compound & space group & system & method & remark & result \\
\hline
CdTe$_2$Zn & P$\bar{4}$m2, #115 & - & mBEEF & - & E$_{mix}$ (ref. CdTe and ZnTe, both F$\bar{4}$3m) 13.81 meV per atom \\
Ag$_2$AlGaO$_4$ & Pmma, #51 & - & PBEsol & - & shear modulus (VRH average) 56.23 GPa; E$_{Hill}$ 151.3 GPa; Poisson's ratio (Hill) 0.345; polycrystalline longitudinal sound velocity 5.905 km/s; polycrystalline shear wave velocity 2.869 km/s \\
TiNbAu & P4/nmm & at 16 GPa & HSE06 & - & density of states within about 0.2 eV of the Fermi energy 0.680 states/eV per atom \\
CaGaH$_5$ & P2$_1$, #4 & - & LDA & - & theoretical band-gap energy 1.74 eV \\
Ga$_3$N$_5$Sc$_2$ & Imm2, #44 & on the lattice of Sc2Al3N5 & HSE06 & - & theoretical band-gap energy 3.65 eV \\
Al$_2$H$_6$Ra & R3m, #160 & - & PET-MAD-S 1.6 (machine-learned potential) & - & lowest optical-branch frequency at the BZ center (negative for an imaginary mode) -293.2 cm-1 \\
BaI$_6$K$_2$Sr & R3, #146 & - & PBEsol & without LO-TO splitting & top zone-centre optical mode 119 cm-1 \\
Mg4Mn4Si3Ge & I4mm & - & PBEsol+SOC & not the ground state & theoretical band-gap energy 0.00 eV \\